Simulation summary

- otherwise H-terminated Si(001)-(2×1), reaction AsH3(g) → AsH2* + H* (dissociative adsorption) at the two atoms of one dimer (bare Si and bare Si), in-plane supercell area 2.36 nm²: transition-state theory on r²SCAN+rVV10 (remark: this method missed its lab check on barriers) log10 of the rate of crossing the barrier in s⁻¹ (from the gas at 1 Torr, per free site, 400 °C) 4.6, log10 of the rate of crossing the barrier in s⁻¹ (from the gas at 1 Torr, per free site, 600 °C) 4.2, log10 of the rate of crossing the barrier in s⁻¹ (from the gas at 1 Torr, per free site, 800 °C) 3.9, log10 of the rate of crossing the barrier in s⁻¹ (from the gas at 1 Torr, per free site, 1000 °C) 3.8, log10 of the rate constant of crossing the barrier in s⁻¹ (from the adsorbed state, 400 °C) 9.6, log10 of the rate constant of crossing the barrier in s⁻¹ (from the adsorbed state, 600 °C) 10.3
- α-quartz SiO2(0001) with 9.7 geminal OH groups per nm², etch step (*O)2SiF2 + H2O(g) → (*O)SiF2(OH) + *OH (H2O breaking the Si-O back bond), 1.44 nm² slab cell: transition-state theory on rev-vdW-DF2//r²SCAN+rVV10 (remark: r2SCAN+rVV10 missed its lab check on barriers) log10 of the rate of crossing the barrier in s⁻¹ (from the gas at 1 Torr, per free site, 250 °C) -4.9, log10 of the rate of crossing the barrier in s⁻¹ (from the gas at 1 Torr, per free site, 600 °C) -2.2, log10 of the rate constant of crossing the barrier in s⁻¹ (from the adsorbed state, 25 °C) -9.9, log10 of the rate constant of crossing the barrier in s⁻¹ (from the adsorbed state, 250 °C) -0.8, log10 of the rate constant of crossing the barrier in s⁻¹ (from the adsorbed state, 600 °C) 4.1